DFT results

[HSE06 on r2SCAN geometries] amorphous indium gallium zinc oxide with an atomic ratio of In:Ga:Zn = 1:1:4, Zn atom (bonded to 4 O; 3.86 Å from the defect) at an O vacancy (charge 0; the missing O was bonded to 1 Ga and 3 Zn; nearest metals Zn at 1.5 Å, Ga at 1.6 Å, Zn at 2.2 Å, Zn at 2.6 Å and Zn at 2.8 Å) (remark: such values missed their lab check; a learned potential made the glass; includes a lasting rearrangement of the glass): C_Q(⁶⁷Zn) = 10.9 MHz